formula, case, functional, remark, result
single N-for-O substitution in an amorphous InGaZnO4 model obtained by cooling at 270 K ps⁻¹, "n-type limit (E_F at the CBM), references ½N2 and ½O2", HISS, "a learned potential made the glass; not checked against measurements, and a related check on crystals missed; a single hole may be bound too weakly", "standard deviation of the formation energy over sites, charge state 0 0.26 eV"
interstitial H in amorphous In-Ga-Zn oxide (In:Ga:Zn = 1:4:1), "Fermi level at the conduction band minimum, against ½H2", DD-PBE0, a learned potential made the glass; not checked against measurements, "standard deviation of the formation energy over sites, charge state +1 0.28 eV; SD over sites of the formation energy E_f in the -1 charge state (non-hydride configurations excluded at -1) 0.42 eV"
interstitial H in amorphous In-Zn oxide (In:Zn = 1:5), "Fermi level at the conduction band minimum, against ½H2", DD-PBE0, "a learned potential made the glass; not checked against measurements; some of its traps are shallow in r2SCAN, and may ionise in a larger cell", "standard deviation of the formation energy over sites, charge state -1 0.40 eV"
"V_O defect in amorphous In-Ga-Zn oxide, In/Ga/Zn = 1/3/2", "E_F − E_CBM = 0, Δμ = 0 with respect to ½O2", HSE06 (relaxed in HSE06), a learned potential made the glass; not checked against measurements, "standard deviation of the formation energy over sites, charge state +2 0.65 eV; standard deviation of the formation energy over sites, charge state 0 0.38 eV"
"O vacancy with two H inside, in amorphous InGaO (cation ratio In:Ga = 1:1)", "n-type limit (E_F at the CBM), references ½O2 and ½H2", DD-PBE0, a learned potential made the glass; not checked against measurements, "standard deviation of the formation energy over sites, charge state +2 0.34 eV; standard deviation of the formation energy over sites, charge state 0 0.24 eV"
"V_O defect in amorphous In-Ga-Zn oxide, In/Ga/Zn = 2/3/1", "E_F − E_CBM = 0, Δμ = 0 with respect to ½O2", HSE06, a learned potential made the glass; not checked against measurements, "standard deviation of the formation energy over sites, charge state +2 0.77 eV"
O-site Cl in amorphous In-Zn mixed oxide ([In]:[Zn] = 2:1), "n-type limit (E_F at the CBM), references ½Cl2 and ½O2", DD-PBE0, "a learned potential made the glass; not checked against measurements; the sites that gave a value needn't be typical; some sites trap no further electrons; some of its traps are shallow in r2SCAN, and may ionise in a larger cell", "standard deviation of the formation energy over sites, charge state -1 0.75 eV"
H interstitial in amorphous In-Ga-O (In:Ga = 1:2), "E_F − E_CBM = 0, Δμ = 0 with respect to ½H2", r2SCAN, "a learned potential made the glass; not checked against measurements; some of its traps are shallow in r2SCAN, and may ionise in a larger cell", "standard deviation of the formation energy over sites, charge state -1 0.38 eV"